Simulation summary

[PBE] CoGe2LaMn (space group I-4m2) (remark: not the ground state; doubtful): formation energy from the elements = -0.52 eV atom⁻¹
[PET-OMAD-S (machine-learned potential)] Nb3Si (space group Pm-3m): formation energy from the elements = -0.27 eV atom⁻¹